Calculated properties

## GaAgTe2 (space group No. 1)
optB88-vdW results
computed energy gap: 0.36 eV
expt.: GaAgTe2 (chalcopyrite, I-42d): band gap = 1.32 eV (300 K)

## Sn2LiNaBr6 (space group No. 146)
PET-MAD-S 1.6 (machine-learned potential) results
remark: without LO-TO splitting
top zone-centre optical mode: 212 cm⁻¹